When MgMnSe2 [P-4m2, tetragonal] is calculated with evGW@r2SCAN, the theoretical bandgap is 3.16 eV. When C6N4 [P21/c] is calculated with HSE06+BSE, the binding energy of the lowest Q = 0 exciton is 0.959 eV and the lowest optically allowed excitonic transition energy is 2.456 eV.